formula; symmetry; case; measured; method; computed band gap [eV]
Tl2Se5; -; (010)-oriented slab, about 12 Å thick; -; HISS+SOC; 0.92
A15 Nb3Pb; Pm-3n, No. 223; -; band gap = 0 eV (A15, a metal, no gap); HSE06; 0.00
Ba2AuCu; R3m, No. 160; -; -; HSE06; 0.00
ScTi3; Pmmn, No. 59; (001) surface, 10.4 Å film; -; PBEsol; 0.00